Simulation summary

| Formula | Space group | Case | Theory | Remark | Result |
|---|---|---|---|---|---|
| surface reaction Si₃H₈* + F* → SiH₃SiH₂SiH₂* + HF* on the Si-terminated Mo₃Si(110) surface | - | - | harmonic transition-state theory on rev-vdW-DF2 | this method missed its lab check on barriers; an adsorbate has partly split | log10 of the reverse rate coefficient in s⁻¹ per surface site at 300 °C, for unit coverages of the reacting species 7.2 |
| amorphous Ga-Zn oxide (Ga:Zn = 1:5) | - | O atom (bonded to 2 Ga and 1 Zn; 2.94 Å from the defect) at an O vacancy (charge +2; the missing O was bonded to 1 Ga and 2 Zn; nearest metals Zn at 2.0 Å, Ga at 2.0 Å, Zn at 2.5 Å, Zn at 3.2 Å and Ga at 3.2 Å) | DFT (r2SCAN) | such values missed their lab check; a learned potential made the glass | oxygen-17 quadrupolar coupling C_Q 5.21 MHz; quadrupolar asymmetry parameter ηQ 0.73 |
| am-HfO₂ with a surface OH concentration of 6.7 per nm² | - | surface Hf atom (bonded to 6 O, and to N of the adsorbate; 3.2 Å below the adsorbate-free surface's top heavy atom) beside intact adsorbed BuNH2, surface coverage 0.84 nm⁻² | r2SCAN ΔSCF on r2SCAN+rVV10 geometries | its lab check passed, but had no case like this; one small patch, and a learned potential made the glass; its calibration, in a metal, may not carry over; less sure for a transition metal in a compound | Hf 4f7/2 core ionization energy (relative to the vacuum level of the surface with no adsorbate, calibrated using one experimental peak) 20.73 eV |
| gaseous methanethiol (MeSH) | - | C atom (bonded to 3 H and S), molecule in isolation | HSE06 ΔSCF on r2SCAN+rVV10 geometries | - | C 1s BE (vs. E_vac, one-point calibration to experiment) 291.60 eV; C 1s core-level shift with respect to C bound to 4 H atoms in gaseous CH₄ 0.76 eV |
| parallel bilayer of InSe in AbbA AbbA stacking | - | out-of-plane pressure of 2 GPa, stacking labeled bottom to top, anions in uppercase | rev-vdW-DF2 | not checked against measurements; sensitive to the choice of valence shells | energy (enthalpy) relative to AbbA BccB stacking 221.20 meV per unit cell; interlayer distance between facing atomic planes 3.456 Å |
| GaBr₃(C₂H₄) → GaBr₂(C₂H₄) + Br (gas phase) | - | - | B2GP-PLYP-D3(BJ)//ωB97X-D3(BJ) | not checked against measurements | bond dissociation energy at 0 K 3.54 eV |
| ZrSi2 | Cmcm | interstitial Si | r2SCAN + transition-state theory with r2SCAN vibrations | this method missed its lab check on diffusion in compounds | log10(D_defect,a / cm² s⁻¹) at 300 °C -9.4 |
| a-InGaZnO₄ cooled at a rate of 270 × 10¹² K/s | - | O atom (of a hydroxyl; neighbours In at 2.10 Å (which has 6 O), In at 2.13 Å (5 O); H at 0.977 Å; 0.98 Å from the defect) at an O vacancy holding two H (charge +2; as one H on metal and a hydroxyl; the missing O was bonded to 3 Zn; nearest metals Zn at 1.8 Å, Zn at 2.2 Å, Zn at 2.5 Å, Zn at 3.2 Å and In at 3.7 Å) | DFT (r2SCAN) | such values missed their lab check; a learned potential made the glass; the sign means little, as η is near 1 | oxygen-17 quadrupolar coupling C_Q 6.11 MHz; quadrupolar asymmetry parameter ηQ 0.91 |
| AlN (wurtzite), Zn content 25% and Zr content 25% of cation sites | - | no applied stress, one quasirandom Al₂₄Zn₁₂Zr₁₂N₄₈ supercell, lowest-energy route found for polarity inversion of 48 f.u., path unconstrained | HSE06 on r2SCAN+rVV10 geometries | not checked against measurements | activation barrier for ferroelectric switching 54.2 meV per formula unit |
| gas-phase dissociation dmbd⁺ → CH3C(CH2)C(CH2)2 + H⁺ | - | parent molecule: 2,3-dimethyl-1,3-butadiene | ωB97M-V//ωB97X-D3(BJ) | not checked against measurements | fragmentation energy at 0 K 8.90 eV |
| Cu | Fm-3m | substitutional Al on the Cu site at the maximum of the generalized stacking fault energy (GSFE) curve for 1/2[1-10] slip on the (110) plane | PBEsol on r2SCAN geometries | not checked against measurements | segregation energy at the site closest to the fault plane (negative = bound) -0.010 eV; minimum segregation energy among sites near the fault, negative if attractive -0.097 eV |
| the gas-phase dissociative electron attachment e⁻ + CH2FCHF2 → CH2FCF2 + H⁻ | - | parent molecule: 1,1,2-trifluoroethane | B2GP-PLYP-D3(BJ)//ωB97X-D3(BJ) | not checked against measurements | thermodynamic energy threshold E_thr at 0 K 3.70 eV |
| gas-phase reaction HfI(OMe)3 → Hf(OMe)3 + I | - | - | a collision-limit estimate on CCSD(T)//PBE0-D3(BJ) | not checked against measurements | log10 of an upper bound on the high-pressure rate constant in s⁻¹ at 200 °C -23.0; log10 of an upper bound on the high-pressure rate constant in s⁻¹ at 300 °C -15.7; log10 of an upper bound on the high-pressure rate constant in s⁻¹ at 400 °C -10.6 |
| RuO₄/α-cristobalite SiO₂(101), surface groups: 2.4 OSiMe3 nm⁻² + 2.4 OH nm⁻² | - | undissociated, 0.61 molecules/nm² | RPA+rSE@PBEsol//r2SCAN+rVV10 | not checked against measurements; one of several forms of this termination; at best metastable, as a reacted form is lower in r2SCAN+rVV10 | adsorption energy (negative if bound) -0.57 eV |
| neutral Ne atom interacting with a neutral Ge atom in vacuum | - | energies in the center-of-mass system, classical scattering by the repulsive branch of the lowest state identified | scalar-relativistic PBE0 | not checked against measurements | transport cross section at 100 eV 2.71 Å²; transport cross section at 300 eV 1.62 Å²; transport cross section at 1000 eV 0.766 Å²; transport cross section at 3000 eV 0.348 Å² |
| CH2NH adsorbed on Co/Si-terminated CoSi(100) | - | - | detailed balance with unit sticking on r2SCAN+rVV10//rev-vdW-DF2 | the same calculation in rev-vdW-DF2 missed its lab check on binding energies; the slab's lower magnetic state isn't used | log10 of the thermal desorption rate constant k_des in s⁻¹ at 200 °C -5.1; log10 of the thermal desorption rate constant k_des in s⁻¹ at 300 °C -1.1; log10 of the thermal desorption rate constant k_des in s⁻¹ at 400 °C 1.6 |